Calculated properties

- aqueous wet-etch step in which water breaks the Si-F bond of the post-halogen-etch silicon model cluster Si(SiH3)3-F, microsolvated by 4 additional waters, in pure water, associative channel: ωB97M-V/SMD//B3LYP-D4 (remark: this method missed its lab check; no saddle was found, so a constrained structure stands in for it) relative electronic energy of TS1 (Si–O bond forming, separated reactants = 0) -8.0 kJ/mol